Computed values

compound	symmetry	case	method	result
NiUO4	Imma	at 300 K	r2SCAN+U	grain-interior phonon thermal conductivity parallel to a at 100 nm grain size 5.6 W/m-K; κL along b in a single 100 nm grain 5.3 W/m-K; lattice contribution to the thermal conductivity along c within one grain of size 100 nm 4.0 W/m-K
high-pressure vanadyl pyrophosphate	-	-	r2SCAN+U and HSE06	largest ωLO among the polar modes 1313 1/cm
palladium thiophosphate (Pd₃P₂S₈)	P3̄m1, trigonal	calculated at 600 K	r2SCAN+rVV10	frequency below which phonons contribute 50% of κL in 100 nm grains 38 1/cm; frequency below which phonons contribute 90% of κL in 100 nm grains 216 1/cm
iridarsenite (iridium diarsenide)	-	negative charge carriers (e⁻)	HSE06 + spin-orbit coupling	maximum power factor per unit relaxation time (PF/τ) for Seebeck magnitudes ≥ 100 μV/K at 300 K 12 ×10¹⁰ W/(m K² s)